Crystal  Space group  Case  experimental value  Functional  Result
Ca2H2Te  I4/mmm, #139  -  -  r2SCAN  shear modulus 29 GPa; Young's modulus 72 GPa
Tl2Sn2S3  C2/c, #15  (11-1) surface plane  -  r²SCAN+rVV10  surface energy 0.36 J/m2
PbBiSbTe  R3m, #160  -  -  r2SCAN  energy of formation -0.23 eV/atom
CaHfV2O8  I-4, #82  -  -  r2SCAN  calculated least direct gap 2.88 eV
Cs3BiTe3  Pnma, #62  -  -  Boltzmann equation in r²SCAN+rVV10  share of the lattice thermal conductivity that is tunnelling between modes at 300 K by the Boltzmann equation in r2SCAN 35.00 %; ratio of the best direction's lattice thermal conductivity to the worst's at 300 K by the Boltzmann equation in r2SCAN 1.24; lattice thermal conductivity in its worst direction at 300 K by the Boltzmann equation in r2SCAN 0.22 W/(m K); mean width of the phonons, as a share of their frequency, at 300 K by the Boltzmann equation in r2SCAN 6.00 %; mean lattice thermal conductivity in r2SCAN with dispersion forces at 300 K 0.24 W/(m K)
Sc3C2  P-3m1, #164  -  -  r²SCAN+D4  calculated band gap 0.00 eV
ilmenite NiTiO3  R-3  start: r²SCAN  -  G0W0 from r²SCAN  band gap by G0W0 from r2SCAN 3.71 eV; least direct gap within one spin by G0W0 from r2SCAN 3.72 eV; splitting of the conduction edge between the spins by G0W0 from r2SCAN 0.00 eV; splitting of the valence edge between the spins by G0W0 from r2SCAN 0.00 eV
Sr7LaPt2  C2/m, #12  -  -  r2SCAN  energy of formation -0.48 eV/atom
baddeleyite-type TiO2  P21/c, #14  -  TiO2 (phase not stated): Young's modulus 290 GPa (ceramic); TiO2 (rutile, P42/mnm): shear modulus 115 GPa (isotropic average)  r2SCAN  shear modulus 99 GPa; Young's modulus 251 GPa
SbOCl  P4/nmm, #129  -  -  Meep, on r²SCAN+rVV10 with the gap of HSE06  wire-grid extinction ratio at 193 nm 30.2 dB; wire-grid transmittance at 193 nm 27 %
Mn2CoB2  Cmmm  -  -  r2SCAN  density 6.89 g/cm³; energy above competing phases 39 meV/atom; cohesive energy 5.09 eV/atom; states at Fermi level 0.34 per eV per atom
Mg2SiB2  P-6m2, #187  -  -  r2SCAN  net moment 0.00 μB/atom